First-principles data

[r²SCAN] IrRuBaAs2 (100) (space group I-4m2), 4.1-Å-thick slab: calculated band gap Eg = 0.00 eV
[HSE] HfZnN2 (11-20) (space group P3m1), 4.8-Å-thick slab: nearest-neighbor distance averaged over all atoms = 1.939 angstrom, vertical distance between the film's topmost and bottommost nuclei = 3.674 angstrom, shortest nearest-neighbor distance = 1.844 angstrom
[HSE] Sr2SbBr (space group R-3m), neutral Br vacancy, 28-atom cell: calculated HOMO-LUMO gap = 0.618 eV, maximum spin magnetic moment on a single atom = 0.012 Bohr magnetons
[GGA-PBEsol] AuFrCl3 (space group I4/mmm), S_Cl (site 1 of 2), substitution level 1/24: ΔE_sub = 2.29 eV
[vdW-DF3-opt1] NiPdGe (space group P4/nmm), Sn_Ge, substitution level 1/8: electronic density of states near the Fermi level (within about 0.4 eV) = 0.232 states/eV per atom
[DFT-LDA] Co8Ge5Si3 (space group R3): electronic density of states near the Fermi level (within about 0.4 eV) = 0.559 states/eV per atom
[GGA-PBEsol] InRuLa3, (10-10)-oriented slab, around 13 Å in thickness, indices relative to the ordered structure's axes, outermost La exchanged for Sc: calculated band gap Eg = 0.00 eV
[mBEEF] SnAg2BeS4 (100) (space group I-42m), 13.1-Å-thick slab: electron affinity χ = 4.64 eV
[GGA-PBEsol] CuPt5 (100) (space group C2/m), 11.6-Å-thick slab: calculated band gap Eg = 0.00 eV
[r²SCAN] Sn2InY2 (100) (space group P4/mbm), 3.9-Å-thick slab: E_surf = 0.93 J m-2
[HSE] MgCdSSe (space group Cm), (010) surface, 10.4 Å film: electron affinity χ = 3.54 eV
[HSEsol] Fe5Co4Ni (space group P4/m), (110) surface, 8.8 Å film: work function φ = 4.10 eV